formula & symmetry & system & theory & remark & result \\
\hline
LiCuAl$_2$Se$_2$S$_2$ & C2, monoclinic & - & PBEsol & - & hole effective mass (harmonic mean over directions) 0.675 mₑ \\
Cs$_2$PdTe$_2$ & Immm, orthorhombic & - & WC & - & hole effective mass (harmonic mean over directions) 0.611 mₑ \\
Cs$_2$GeI$_4$ & I4/mmm, tetragonal & - & HLE17 & - & hole effective mass (harmonic mean over directions) 0.197 mₑ \\
C$_{14}$H$_8$S$_6$ & P2$_1$/c, monoclinic & - & r²SCAN+D3(BJ) & - & hole effective mass (harmonic mean over directions) 2.150 mₑ \\
BaAlCuS$_3$ & Cmcm, orthorhombic & - & PBEsol & doubtful & hole effective mass (harmonic mean over directions) 0.820 mₑ \\
LuTaN$_2$O & P2$_1$/c, monoclinic & on the lattice of LaTaN2O & PBEsol & doubtful & hole effective mass (harmonic mean over directions) 1.158 mₑ \\
CO2 & P42/mnm & - & rVV10 & doubtful & hole effective mass (harmonic mean over directions) 3.227 mₑ \\
Pb$_5$MgSe$_3$Te$_3$ & P3m1, trigonal & - & PBEsol & doubtful: the gap is so narrow that the bands may be inverted & hole effective mass (harmonic mean over directions) 0.130 mₑ \\
RbKHfCl6 & I-4 & - & r²SCAN & doubtful & hole effective mass (harmonic mean over directions) 2.174 mₑ; transverse wave speed c$_T$ in a polycrystalline solid 1.258 km s⁻¹; elastic-constant Debye temperature T$_D$ 136.6 K \\
ZrGe$_2$Si$_3$N$_8$ & Cc, monoclinic & - & r²SCAN & doubtful & hole effective mass (harmonic mean over directions) 1.739 mₑ \\
ThNF & R$\bar{3}$m, rhombohedral & - & r²SCAN & - & hole effective mass (harmonic mean over directions) 1.092 mₑ; Voigt–Reuss–Hill shear modulus 66.92 GPa; E$_{Hill}$ 174.3 GPa; stiffness matrix element C11 248.0 GPa; stiffness matrix element C12 114.8 GPa \\
C4F6 & R-3m & at 3 GPa & LDA & doubtful & hole effective mass (harmonic mean over directions) 6.722 mₑ \\
AlN & F-43m & - & LDA & doubtful & hole effective mass (harmonic mean over directions) 0.689 mₑ \\
Tl$_4$WO$_5$ & I4, tetragonal & - & MGGAC & doubtful & hole effective mass (harmonic mean over directions) 0.708 mₑ \\
tetragonal SrWO$_4$ & - & +4.5% shear strain between [001] and [100] & PBEsol & doubtful & hole effective mass (harmonic mean over directions) 2.410 mₑ \\
ZrSn2S6 & P-31m & - & rev-vdW-DF2 & - & hole effective mass (harmonic mean over directions) 0.572 mₑ; Voigt–Reuss–Hill shear modulus 17.95 GPa; E$_{Hill}$ 45.37 GPa; stiffness matrix element C11 105.2 GPa; stiffness matrix element C12 34.22 GPa \\
Na$_2$AuGaF$_6$ & C2/m, monoclinic & - & PBEsol & doubtful & hole effective mass (harmonic mean over directions) 4.798 mₑ \\
ordered Zn$_2$Sn$_{0.5}$Ge$_{0.5}$O$_4$ & C2/m, monoclinic & - & r²SCAN & doubtful & hole effective mass (harmonic mean over directions) 2.491 mₑ \\
tetragonal BiOBr & P4/nmm & - & PBEsol+D3(BJ) & - & hole effective mass (harmonic mean over directions) 1.021 mₑ \\
CuV$_2$O$_6$ & P$\bar{1}$, triclinic & - & PBEsol & doubtful & hole effective mass (harmonic mean over directions) 3.850 mₑ \\
Cd6S2SeTe3 & Cm & - & PBEsol & - & hole effective mass (harmonic mean over directions) 0.122 mₑ \\
Ba$_3$AlO$_4$F & I4/mcm, tetragonal & - & PBEsol & - & hole effective mass (harmonic mean over directions) 1.836 mₑ \\
Ba$_2$SbBr & R$\bar{3}$m, rhombohedral & - & rSCAN & - & hole effective mass (harmonic mean over directions) 0.697 mₑ \\
InAlN2 & Pca21 & on the lattice of GaAlN2 & r²SCAN & - & hole effective mass (harmonic mean over directions) 0.727 mₑ \\
HfZr2S5Te & P1 & -2% biaxial strain in the (001) plane & rev-vdW-DF2 & doubtful: the gap is so narrow that the bands may be inverted & hole effective mass (harmonic mean over directions) 0.321 mₑ \\
LaSO & Cmce, orthorhombic & -2.4% biaxial strain in the (010) plane & PBEsol+D3(BJ) & doubtful & hole effective mass (harmonic mean over directions) 0.992 mₑ \\
M-type LuTaO$_4$ & C2/c, monoclinic & -0.5% biaxial strain in the (001) plane & SOGGA11 & - & hole effective mass (harmonic mean over directions) 2.023 mₑ \\
C$_7$H$_{10}$O$_5$ & P1, triclinic & - & LDA & doubtful & hole effective mass (harmonic mean over directions) 6.166 mₑ \\
ordered Mg$_{0.25}$Cd$_{0.75}$Te & P$\bar{4}$m2, tetragonal & - & LDA & - & hole effective mass (harmonic mean over directions) 0.203 mₑ \\
Sc$_2$TiVO$_6$ & R3, rhombohedral & - & PBEsol & not the ground state; doubtful: the gap is so narrow that the bands may be inverted & hole effective mass (harmonic mean over directions) 2.424 mₑ \\
MnTiF$_6$ & P$\bar{1}$, triclinic & -1% biaxial strain in the (010) plane & BLYP & doubtful & hole effective mass (harmonic mean over directions) 1.726 mₑ \\
scheelite-type CaMoO$_4$ & I4$_1$/a, tetragonal & - & r²SCAN & - & hole effective mass (harmonic mean over directions) 2.114 mₑ \\